{"formula": "ScCu2AlGa2", "sg": "Cccm", "xc": "optB86b-vdW", "remark": "doubtful: it includes the strain energy of another functional's geometry", "energy of mixing from ScCu2Al3 and ScCu2Ga3 in the P6/mmm structure [meV/atom]": -12.45}